Computed values

Task: estimate the r2SCAN meta-GGA result for PtLi₃Si (space group P6₃/mmc, No. 194).
Answer: V/N 15.1 Å³/atom

Task: estimate the r2SCAN+D4 result for Li₃O₂H₂I (space group Pmmn, No. 59).
Answer: V/N 14.5 Å³/atom